Simulation summary

r²SCAN-D4//rev-vdW-DF2 run on Sn(NO₃)₄(s), molecular crystal, space group P21/c, 4 formula units per primitive cell (remark: the same calculation in rev-vdW-DF2 missed its lab check on differences between like compounds) finished: static energy of sublimation ΔE_sub, phonons and molecular vibrations excluded = 84.3 kJ/mol, latent heat of sublimation at 298 K = 79.0 kJ/mol, van der Waals (D4) contribution to the static-lattice sublimation energy = 46.8 kJ/mol
rev-vdW-DF2 run on solid Ti(C5Me5)2(OtBu), molecular crystal, space group P21/c, 4 formula units per primitive cell (remark: this method missed its lab check on differences between like compounds; this functional's sublimation energies depend on the pseudopotentials) finished: static energy of sublimation ΔE_sub, phonons and molecular vibrations excluded = 127.5 kJ/mol, molar enthalpy of sublimation at T = 298 K, taken as the electronic sublimation energy minus 2RT = 122.5 kJ/mol, energy cost of breaking up the lattice into free molecules without geometry relaxation = 131.2 kJ/mol, energy of the gas-phase optimised molecule relative to the isolated molecule in its crystal conformation = -3.7 kJ/mol
r²SCAN+rVV10//rev-vdW-DF2 run on solid Ti(C7H10FSi)Cl3 (C7H10FSi has SMILES C[Si](C)(F)[c-]1cccc1), molecular crystal, space group P-1, 4 formula units per primitive cell (remark: the same calculation in rev-vdW-DF2 missed its lab check on differences between like compounds) finished: static energy of sublimation ΔE_sub, phonons and molecular vibrations excluded = 110.9 kJ/mol, molar enthalpy of sublimation at T = 298 K, taken as the electronic sublimation energy minus 2RT = 106.0 kJ/mol
rev-vdW-DF2 run on the sublimation Ga2(C2H7N2)2H4(s) → Ga2(C2H7N2)2H4(g) (C2H7N2 has SMILES CN(C)[NH-]), molecular crystal, space group Cc, 2 formula units per primitive cell (remark: this method missed its lab check on differences between like compounds; this functional's sublimation energies depend on the pseudopotentials) finished: static energy of sublimation ΔE_sub, phonons and molecular vibrations excluded = 97.1 kJ/mol, latent heat of sublimation at 298 K = 91.6 kJ/mol, energy cost of breaking up the lattice into free molecules without geometry relaxation = 100.2 kJ/mol, energy of the gas-phase optimised molecule relative to the isolated molecule in its crystal conformation = -3.0 kJ/mol
rev-vdW-DF2 run on solid W(C4H7)(C5H5)(CO)2 (C4H7 has SMILES C=C([CH2-])C), molecular crystal, space group P21/c, 4 formula units per primitive cell, hypothetical packing copied from the Cr analogue (remark: this method missed its lab check on differences between like compounds; this functional's sublimation energies depend on the pseudopotentials) finished: static energy of sublimation ΔE_sub, phonons and molecular vibrations excluded = 105.2 kJ/mol, molar enthalpy of sublimation at T = 298 K, taken as the electronic sublimation energy minus 2RT = 100.2 kJ/mol, energy cost of breaking up the lattice into free molecules without geometry relaxation = 108.6 kJ/mol, energy of the gas-phase optimised molecule relative to the isolated molecule in its crystal conformation = -3.4 kJ/mol
r²SCAN-D4//rev-vdW-DF2 run on Sn(C₁₄H₂₂N₂)(s), molecular crystal, space group Cmcm, 2 formula units per primitive cell (remark: the same calculation in rev-vdW-DF2 missed its lab check on differences between like compounds) finished: static energy of sublimation ΔE_sub, phonons and molecular vibrations excluded = 107.2 kJ/mol, latent heat of sublimation at 298 K = 104.2 kJ/mol, van der Waals (D4) contribution to the static-lattice sublimation energy = 71.7 kJ/mol
r²SCAN-D4//rev-vdW-DF2 run on solid Ga(C11H24N3)3 (C11H24N3 has SMILES CCN(CC)C(=NC(C)C)[N-]C(C)C), molecular crystal, space group C2/c, 2 formula units per primitive cell, hypothetical packing copied from the In analogue (remark: the same calculation in rev-vdW-DF2 missed its lab check on differences between like compounds) finished: static energy of sublimation ΔE_sub, phonons and molecular vibrations excluded = 137.4 kJ/mol, molar enthalpy of sublimation at T = 298 K, taken as the electronic sublimation energy minus 2RT = 132.4 kJ/mol, van der Waals (D4) contribution to the static-lattice sublimation energy = 107.6 kJ/mol
r²SCAN+rVV10//rev-vdW-DF2 run on solid Sr(thd)2(thf)4, molecular crystal, space group C2/c, 2 formula units per primitive cell (remark: the same calculation in rev-vdW-DF2 missed its lab check on differences between like compounds) finished: static energy of sublimation ΔE_sub, phonons and molecular vibrations excluded = 210.1 kJ/mol, molar enthalpy of sublimation at T = 298 K, taken as the electronic sublimation energy minus 2RT = 205.1 kJ/mol